When the lanthanum tin phosphide La<sub>5</sub>Sn<sub>2</sub>P<sub>2</sub> [#64] is calculated with r2SCAN+rVV10, the La 5d orbital occupancy per atom is 2.1, the La 4f orbital occupancy per atom is 0.1, the DOS-weighted average of E − E<sub>F</sub> over occupied La 4f states is -1.70 eV, the Sn 5s orbital occupancy per atom is 1.3, the DOS-weighted average of E − E<sub>F</sub> over occupied Sn 5s states is -7.19 eV and the Sn 5p orbital occupancy per atom is 2.8.
We ran r²SCAN on Yb<sub>2</sub>GeS<sub>4</sub> [#11] and found that its Yb 5d orbital occupancy per atom is 1.5, its Yb 4f orbital occupancy per atom is 13.9, its centroid of the occupied Yb 4f PDOS (E<sub>VBM</sub> = 0) is -0.14 eV, its Ge 4s orbital occupancy per atom is 1.1, its centroid of the occupied Ge 4s PDOS (E<sub>VBM</sub> = 0) is -11.99 eV and its Ge 4p orbital occupancy per atom is 2.2.
We ran r²SCAN on silver metagermanate (Ag<sub>2</sub>GeO<sub>3</sub>) [#36] and found that its Ag 4d orbital occupancy per atom is 9.9, its centroid of the occupied Ag 4d PDOS (E<sub>VBM</sub> = 0) is -2.22 eV, its Ge 4s orbital occupancy per atom is 0.5, its centroid of the occupied Ge 4s PDOS (E<sub>VBM</sub> = 0) is -8.33 eV, its Ge 4p orbital occupancy per atom is 1.0 and its centroid of the occupied Ge 4p PDOS (E<sub>VBM</sub> = 0) is -5.24 eV.
When the cesium lutetium selenide CsLu<sub>5</sub>Se<sub>8</sub> [#12] is calculated with r2SCAN+rVV10, the Cs 5p orbital occupancy per atom is 6.0, the centroid of the occupied Cs 5p PDOS (E<sub>VBM</sub> = 0) is -8.09 eV, the Lu 5d orbital occupancy per atom is 1.9, the Lu 4f orbital occupancy per atom is 14, the centroid of the occupied Lu 4f PDOS (E<sub>VBM</sub> = 0) is -4.22 eV and the Se 4p orbital occupancy per atom is 4.7.